Simulation summary

Crystal	Case	Method	Remark	log10 of the reactive sticking coefficient at 300 °C, neglecting site blocking by the layer
dissociation of adsorbed HCHO into adsorbed HCO and H on Mo(110) at an EtCp precoverage of 2.3 nm⁻²	periodic surface cell of 1.75 square nanometres	harmonic transition-state theory on optB88-vdW//rev-vdW-DF2	the same calculation in rev-vdW-DF2 missed its lab check on clean surfaces' barriers; any barrier to entering the layer is left out	0.0
reaction Ru(Me-amd)2(CO)2* → Ru(Me-amd)(CO)2* + Me-amd* on Ru(0001) precovered with 1.9 Me-amd per nm²	1.59 nm² cell, Me-amd: N,N'-dimethylacetamidinate	harmonic transition-state theory on RPBE//rev-vdW-DF2	may be too fast, as any rise to the separated fragments isn't counted	-32.9
bond-breaking step Ir(CH2CHCH2)(CO)3* → Ir(CH2CHCH)(CO)3* + hydrogen adatom on iridium (111) with a preadsorbed NH density of 5.6 nm⁻²	periodic surface cell of 1.61 square nanometres	harmonic transition-state theory on RPBE//rev-vdW-DF2	the layer has a lower arrangement that the search missed; the barrier may be far too high, as the path may not begin at the reactant's lowest pose; the layer rearranges into a higher form than its reference, and a lower one may exist; the search may have missed a lower arrangement of the layer; may be too fast, as any rise to the separated fragments isn't counted	-10.8
bond scission in Rh(CH2CHCH2)3* to give Rh(CH2CHCH2)2* and CH2CHCH2* on Rh(211) with a pre-existing CO adlayer of density 7.3 nm⁻²	periodic surface cell of 1.78 square nanometres	harmonic transition-state theory on rev-vdW-DF2	this method missed its lab check on clean surfaces' barriers; any barrier to entering the layer is left out; may be too fast, as any rise to the separated fragments isn't counted	0.0